Calculated properties

Zr$_5$Ti$_7$O$_{24}$ in Pc, monoclinic, neutral point defect v$_\text{Ti}$, lattice site 2a (0.47 0.08 0.49), μ_Ti at the Ti-rich limit by r2SCAN meta-GGA → E$_f$ 13.81 eV
Ca$_4$Rh in Cmce, orthorhombic, neutral point defect v$_\text{Ca}$, 8f (0, 0.16, 0.76), under calcium-rich growth conditions by r²SCAN+rVV10 → E$_f$ 1.76 eV
Ag2CuPS4 in I-4, neutral P vacancy, P-rich by r2SCAN meta-GGA → E$_f$ 3.30 eV
Bi$_6$Cr$_2$O$_{15}$ in Ccc2, orthorhombic, neutral point defect v$_\text{Cr}$, Cr-rich growth conditions by r2SCAN meta-GGA → E$_f$ 9.82 eV
SiAsSe$_3$ in R-3, rhombohedral, neutral point defect v$_\text{Se}$, Se-rich growth conditions by r²SCAN+rVV10 → E$_f$ 2.00 eV
strontium orthoborate in R-3c, rhombohedral, neutral point defect v$_\text{O}$, O-rich growth conditions by r2SCAN meta-GGA → E$_f$ 6.72 eV
barium dititanate in Pnma, orthorhombic, neutral point defect v$_\text{Ti}$, 4c site (0.27, 0.25, 0.9), under Ti-rich conditions by r2SCAN meta-GGA → E$_f$ 13.63 eV
Sb$_4$Se$_3$S$_3$ in Pmc2$_1$, orthorhombic, neutral point defect v$_\text{Se}$, lattice site 2a (0 0.38 0.53), μ_Se at the Se-rich limit by r²SCAN+rVV10 → E$_f$ 1.62 eV